Simulation summary

| compound | symmetry | case | theory | remark | theoretical band gap [eV] |
|---|---|---|---|---|---|
| VLiNaKS$_{4}$ | I-4, No. 82 | keeping the KNaLiVSe$_{4}$ lattice | HSEsol | - | 2.34 |
| Sn$_{2}$HfS$_{4}$Se$_{2}$ | Cm, No. 8 | - | r2SCAN+rVV10+SOC | - | 0.64 |
| Rb2NaP | P63/mmc | - | evGW0@r2SCAN | - | 1.02 |
| RbClF | I4/mmm, No. 139 | - | DFT (r2SCAN) | - | 3.43 |
| AuPtRuV | Pmmm, No. 47 | - | DFT (r2SCAN) | doubtful | 0.00 |
| NiCoZrSi$_{2}$ | I-4m2, No. 119 | - | HISS | - | 0.00 |
| ZnBeGe$_{2}$As$_{4}$ | I-4, No. 82 | +1% uniaxial deformation along [110] | hybrid DFT (HSE06) | - | 1.24 |
| NbLaBa$_{2}$O$_{6}$ | R-3, No. 148 | keeping the Ba$_{2}$LaBiO$_{6}$ lattice | DFT (r2SCAN) | - | 3.57 |